{"formula": "(100)-oriented MnFe6Co4Al surface", "sg": "P4/nmm, #129", "xc": "r²SCAN", "work function [eV]": 4.81}
{"formula": "(101)-oriented Hf3NiPt2 surface", "sg": "Cmcm, #63", "case": "spin-restricted", "xc": "r²SCAN", "work function [eV]": 4.10}
{"formula": "NiP2", "sg": "Pnnm", "case": "(101) surface, no spin", "xc": "r²SCAN", "work function [eV]": 5.28}
{"formula": "AcAl2", "sg": "I41/amd", "case": "(112) surface", "xc": "r²SCAN", "work function [eV]": 3.50}
{"formula": "(101)-oriented MnSi2 surface", "sg": "Cmce, #64", "xc": "r²SCAN", "work function [eV]": 4.88}
{"formula": "NiZnAs", "sg": "P-43m", "case": "(210) surface, no spin", "xc": "r²SCAN", "work function [eV]": 4.67}
{"formula": "(001)-oriented Lu3SeS surface", "sg": "P4/nmm, #129", "xc": "r2SCAN+D4", "work function [eV]": 3.66}
{"formula": "(310)-oriented Y2Mn3Al9 surface", "sg": "Cmcm, #63", "xc": "r²SCAN", "work function [eV]": 3.61}
{"formula": "Sc2Fe3Co", "sg": "P63/mmc", "case": "(10-11) surface", "xc": "r²SCAN", "work function [eV]": 3.30}
{"formula": "(31-1)-oriented IrGa surface", "sg": "C2/m, #12", "xc": "r²SCAN", "work function [eV]": 4.90}
{"formula": "(001)-oriented Ta6Ni16Ge3As4 surface", "sg": "I4/mmm, #139", "case": "spin-restricted", "xc": "r²SCAN", "work function [eV]": 4.98}
{"formula": "(10-12)-oriented Sc2Co3Ga surface", "sg": "P-3m1, #164", "xc": "r²SCAN", "work function [eV]": 3.33}
{"formula": "(100)-oriented La3BN surface", "sg": "Pnma, #62", "xc": "r²SCAN", "work function [eV]": 2.47}
{"formula": "Rb3Sc8S12", "sg": "C2/m", "case": "(001) surface", "xc": "r²SCAN", "work function [eV]": 2.19}
{"formula": "(110)-oriented Zr6CuAu2 surface", "sg": "I4/mmm, #139", "xc": "r²SCAN", "work function [eV]": 3.80}
{"formula": "(001)-oriented ordered Ni2Ge0.5Si0.5 surface", "sg": "Pnma, #62", "case": "spin-restricted", "xc": "r²SCAN", "work function [eV]": 4.77}
{"formula": "breithauptite (NiSb)", "sg": "P6_3/mmc, #194", "case": "(10-12) slab, spin-restricted", "xc": "GGA-PBEsol", "work function [eV]": 4.74}
{"formula": "(103)-oriented PdSe surface", "sg": "P4_2/mmc, #131", "xc": "r²SCAN", "work function [eV]": 5.00}
{"formula": "Tl2Sc6Sb3Te6", "sg": "R-3", "case": "(0001) surface", "xc": "r²SCAN", "work function [eV]": 3.94}
{"formula": "(110)-oriented Ca2Rh6B surface", "sg": "Fm-3m, #225", "xc": "GGA-PBEsol", "work function [eV]": 3.98}
{"formula": "IrPt3Pb4", "sg": "P21/m", "case": "(001) surface", "xc": "r²SCAN", "work function [eV]": 4.01}
{"formula": "TiSi", "sg": "I41/amd", "case": "(110) surface", "xc": "r²SCAN", "work function [eV]": 4.38}
{"formula": "(0001)-oriented KTi3Sn2Sb3 surface", "sg": "P6/mmm, #191", "xc": "r2SCAN+rVV10", "work function [eV]": 3.36}
{"formula": "Au5Bi2Sb4", "sg": "C2/c", "case": "(010) surface", "xc": "r2SCAN+D4", "work function [eV]": 4.60}